Within r2SCAN, CuAuO2 (C2/m) is found to have an energy width ΔE of the hyperbolic window of 0.57 eV and an absorptive part ε2 of the interband dielectric function averaged from 800 to 2500 nm of 16.
Ba3In (P63/mmc) was studied in r2SCAN, where its energy width ΔE of the hyperbolic window equals 0.00 eV and its absorptive part ε2 of the interband dielectric function averaged from 800 to 2500 nm equals 30.
Within r2SCAN, ordered SrPdGa0.5Al0.5 (Ibam) is found to have an energy width ΔE of the hyperbolic window of 0.29 eV and an absorptive part ε2 of the interband dielectric function averaged from 800 to 2500 nm of 26.
Within r2SCAN, Rh6IrCu (C2/m) is found to have an energy width ΔE of the hyperbolic window of 0.00 eV and an absorptive part ε2 of the interband dielectric function averaged from 800 to 2500 nm of 136.
EuLuPd2 (P4/mmm) was studied in r2SCAN, where its energy width ΔE of the hyperbolic window equals 0.00 eV and its absorptive part ε2 of the interband dielectric function averaged from 800 to 2500 nm equals 30.
Within r2SCAN, Ag5PdSe5 (C2/m) is found to have an energy width ΔE of the hyperbolic window of 0.00 eV and an absorptive part ε2 of the interband dielectric function averaged from 800 to 2500 nm of 21.
Sr2Au4AlSn3 (P-4m2) was studied in r2SCAN, where its energy width ΔE of the hyperbolic window equals 0.00 eV and its absorptive part ε2 of the interband dielectric function averaged from 800 to 2500 nm equals 24.
Sc4GeSbTe2 (P2/m) was studied in r2SCAN, where its energy width ΔE of the hyperbolic window equals 0.00 eV and its absorptive part ε2 of the interband dielectric function averaged from 800 to 2500 nm equals 6.5.
Mg2Pt2Zn (Immm) was studied in r2SCAN, where its energy width ΔE of the hyperbolic window equals 0.00 eV and its absorptive part ε2 of the interband dielectric function averaged from 800 to 2500 nm equals 13.
Within r2SCAN, Y4Au2Zn (R-3m) is found to have an energy width ΔE of the hyperbolic window of 0.00 eV and an absorptive part ε2 of the interband dielectric function averaged from 800 to 2500 nm of 33.
rhombohedral Bi was studied in r2SCAN+rVV10, where its energy width ΔE of the hyperbolic window equals 0.00 eV and its absorptive part ε2 of the interband dielectric function averaged from 800 to 2500 nm equals 69.
Within r2SCAN, La2Cu2Zn (C2/c) is found to have an energy width ΔE of the hyperbolic window of 0.00 eV and an absorptive part ε2 of the interband dielectric function averaged from 800 to 2500 nm of 54.
Sr2Ag2Sn3 (C2/m) was studied in r2SCAN, where its energy width ΔE of the hyperbolic window equals 0.00 eV and its absorptive part ε2 of the interband dielectric function averaged from 800 to 2500 nm equals 33.
Sc3Au2In3 (P-62m) was studied in r2SCAN, where its energy width ΔE of the hyperbolic window equals 0.00 eV and its absorptive part ε2 of the interband dielectric function averaged from 800 to 2500 nm equals 42.
Sr3Pd6PtB2 (R-3m) was studied in r2SCAN, where its energy width ΔE of the hyperbolic window equals 0.00 eV and its absorptive part ε2 of the interband dielectric function averaged from 800 to 2500 nm equals 37.
SrPt2SnBi (P21/m) was studied in r2SCAN+rVV10, where its energy width ΔE of the hyperbolic window equals 0.00 eV and its absorptive part ε2 of the interband dielectric function averaged from 800 to 2500 nm equals 37.